We ran DFT-r2SCAN on an O atom (bonded to 2 In and 2 Zn; 3.87 Å from the defect) at an O vacancy (charge +2; the missing O was bonded to 3 In and 1 Zn; nearest metals Zn at 2.4 Å, In at 2.4 Å, In at 2.5 Å, In at 2.7 Å and In at 2.9 Å) in amorphous oxide with a metal composition of In:Ga:Zn = 1:3:6 (remark: not checked against measurements; a learned potential made the glass; includes a lasting rearrangement of the glass; without the cell's charged background, about 0.2 eV higher per unit of positive charge; with the core hole its sign may differ) and found that its initial-state O 1s binding-energy shift (relative to its element's mean in the defect-free film) is 0.61 eV and its initial-state O 1s binding-energy shift (relative to the same atom without the defect) is 0.27 eV. We ran DFT-r2SCAN on an O atom (neighbours Ga at 1.86 Å (which has 4 O), In at 2.03 Å (4 O), Zn at 2.07 Å (4 O); 2.88 Å from the defect) at an O vacancy (charge +2; the missing O was bonded to 4 In; nearest metals In at 2.2 Å, In at 2.5 Å, In at 2.6 Å, In at 2.7 Å and In at 3.1 Å) in amorphous In-Ga-Zn oxide (In:Ga:Zn = 3:1:1) (remark: not checked against measurements; a learned potential made the glass; without the cell's charged background, about 0.2 eV higher per unit of positive charge; with the core hole its sign may differ) and found that its initial-state O 1s binding-energy shift (relative to its element's mean in the defect-free film) is 0.77 eV and its initial-state O 1s binding-energy shift (relative to the same atom without the defect) is 0.74 eV. We ran DFT-r2SCAN on an O atom (bonded to 2 In and 2 Zn; 2.96 Å from the defect) at an O vacancy holding one H (charge -1; as H on metal; the missing O was bonded to 4 Zn; nearest metals Zn at 1.7 Å, Zn at 1.7 Å, Zn at 1.9 Å, Zn at 2.3 Å and Zn at 3.2 Å) in amorphous In-Zn oxide (In:Zn = 1:2) (remark: not checked against measurements; a learned potential made the glass; it may ionize in a larger cell; metals trap two of the electrons, and in HSE06 such forms are almost never as stable as charge +1; without the cell's charged background, about 0.2 eV higher per unit of positive charge; with the core hole its sign may differ) and found that its initial-state O 1s binding-energy shift (relative to its element's mean in the defect-free film) is 0.25 eV and its initial-state O 1s binding-energy shift (relative to the same atom without the defect) is -0.05 eV. We ran DFT-r2SCAN on an O atom (neighbours Ga at 1.84 Å (which has 4 O), Ga at 1.91 Å (5 O), In at 2.22 Å (5 O); 2.49 Å from the defect) at an O vacancy (charge 0; the missing O was bonded to 1 In and 2 Ga; nearest metals Ga at 1.5 Å, In at 1.9 Å, Ga at 2.4 Å, Ga at 3.3 Å and Ga at 3.7 Å) in amorphous oxide with a metal composition of In:Ga:Zn = 2:3:1 (remark: not checked against measurements; a learned potential made the glass; with the core hole its sign may differ) and found that its initial-state O 1s binding-energy shift (relative to its element's mean in the defect-free film) is -0.14 eV and its initial-state O 1s binding-energy shift (relative to the same atom without the defect) is 0.35 eV. When an O atom (bonded to 2 In and 2 Ga; 2.33 Å from the defect) at interstitial H (charge +1; as a hydroxyl; nearest metals Ga at 2.5 Å, In at 2.7 Å, In at 2.7 Å, Ga at 2.8 Å and In at 3.1 Å) in In-Ga-O in the amorphous phase (In:Ga at. ratio 1:1) is calculated with DFT-r2SCAN (remark: not checked against measurements; a learned potential made the glass; without the cell's charged background, about 0.2 eV higher per unit of positive charge; with the core hole its sign may differ), the initial-state O 1s binding-energy shift (relative to its element's mean in the defect-free film) is 0.01 eV and the initial-state O 1s binding-energy shift (relative to the same atom without the defect) is -0.10 eV. When an O atom (bonded to 3 Ga; 2.96 Å from the defect) at interstitial H (charge -1; as a hydroxyl; nearest metals Ga at 2.5 Å, Ga at 2.6 Å, Ga at 2.9 Å, Ga at 3.2 Å and Ga at 3.2 Å) in amorphous form of Ga2O3 is calculated with DFT-r2SCAN (remark: not checked against measurements; a learned potential made the glass; it may ionize in a larger cell; metals trap two of the electrons; without the cell's charged background, about 0.2 eV higher per unit of positive charge; with the core hole its sign may differ), the initial-state O 1s binding-energy shift (relative to its element's mean in the defect-free film) is 0.70 eV and the initial-state O 1s binding-energy shift (relative to the same atom without the defect) is 0.00 eV. We ran DFT-r2SCAN on an O atom (bonded to 1 In and 2 Ga; 2.80 Å from the defect) at interstitial H (charge -1; as H on metal; nearest metals Ga at 1.9 Å, In at 1.9 Å, Ga at 3.0 Å, Ga at 3.2 Å and Ga at 3.5 Å) in In-Ga-O in the amorphous phase (In:Ga at. ratio 1:5) (remark: not checked against measurements; a learned potential made the glass; usually not the lowest form at this charge; without the cell's charged background, about 0.2 eV higher per unit of positive charge; with the core hole its sign may differ) and found that its initial-state O 1s binding-energy shift (relative to its element's mean in the defect-free film) is 0.33 eV and its initial-state O 1s binding-energy shift (relative to the same atom without the defect) is 0.19 eV. When an O atom (bonded to 2 In and 1 Ga; to 3 In and 1 Ga without the defect; 2.70 Å from the defect) at an O vacancy (charge +2; the missing O was bonded to 2 In and 1 Ga; nearest metals Ga at 2.1 Å, In at 2.5 Å, In at 2.7 Å, In at 3.1 Å and In at 3.2 Å) in amorphous In-Ga oxide (In:Ga = 3:1) is calculated with DFT-r2SCAN (remark: not checked against measurements; a learned potential made the glass; without the cell's charged background, about 0.2 eV higher per unit of positive charge; with the core hole its sign may differ), the initial-state O 1s binding-energy shift (relative to its element's mean in the defect-free film) is -0.06 eV and the initial-state O 1s binding-energy shift (relative to the same atom without the defect) is -0.04 eV. We ran DFT-r2SCAN on an O atom (bonded to 3 In and 1 Zn; 3.22 Å from the defect) at an O vacancy (charge 0; the missing O was bonded to 1 In and 3 Zn; nearest metals In at 1.8 Å, Zn at 1.9 Å, Zn at 2.1 Å, Zn at 2.7 Å and Zn at 3.7 Å) in amorphous In-Ga-Zn oxide (In:Ga:Zn = 5:1:6) (remark: not checked against measurements; a learned potential made the glass; with the core hole its sign may differ) and found that its initial-state O 1s binding-energy shift (relative to its element's mean in the defect-free film) is 0.24 eV and its initial-state O 1s binding-energy shift (relative to the same atom without the defect) is -0.02 eV. We ran DFT-r2SCAN on an O atom (bonded to 3 In and 1 Ga; 2.94 Å from the defect) at an O vacancy holding two H (charge 0; as two H on metals; the missing O was bonded to 3 In and 1 Ga; nearest metals Ga at 1.8 Å, In at 2.3 Å, In at 2.4 Å, In at 2.5 Å and In at 3.6 Å) in amorphous In-Ga-Zn oxide (In:Ga:Zn = 10:1:1) (remark: not checked against measurements; a learned potential made the glass; includes a lasting rearrangement of the glass; with the core hole its sign may differ) and found that its initial-state O 1s binding-energy shift (relative to its element's mean in the defect-free film) is 0.08 eV and its initial-state O 1s binding-energy shift (relative to the same atom without the defect) is -0.01 eV. When an O atom (bonded to 4 Zn; 3.73 Å from the defect) at interstitial H (charge -1; as a hydroxyl; nearest metals Zn at 2.5 Å, Zn at 2.5 Å, Zn at 2.5 Å, Zn at 2.6 Å and Zn at 3.1 Å) in amorphous In-Zn oxide (In:Zn = 1:5) is calculated with DFT-r2SCAN (remark: not checked against measurements; a learned potential made the glass; it may ionize in a larger cell; metals trap two of the electrons, and in HSE06 such forms are almost never as stable as charge +1; without the cell's charged background, about 0.2 eV higher per unit of positive charge; with the core hole its sign may differ), the initial-state O 1s binding-energy shift (relative to its element's mean in the defect-free film) is 0.03 eV and the initial-state O 1s binding-energy shift (relative to the same atom without the defect) is -0.19 eV. We ran DFT-r2SCAN on an O atom (of a hydroxyl; neighbours In at 2.14 Å (which has 5 O), In at 2.15 Å (6 O); H at 1.000 Å; 1.0 Å from the defect) at interstitial H (charge -1; as a hydroxyl; nearest metals In at 2.6 Å, In at 2.7 Å, In at 2.7 Å, In at 3.0 Å and In at 3.1 Å) in In-Zn-O in the amorphous phase (In:Zn at. ratio 5:1) (remark: not checked against measurements; a learned potential made the glass; it may ionize in a larger cell; metals trap two of the electrons, and in HSE06 such forms are almost never as stable as charge +1; includes a lasting rearrangement of the glass; without the cell's charged background, about 0.2 eV higher per unit of positive charge; with the core hole its sign may differ) and found that its initial-state O 1s binding-energy shift (relative to its element's mean in the defect-free film) is -0.34 eV and its initial-state O 1s binding-energy shift (relative to the same atom without the defect) is -0.02 eV.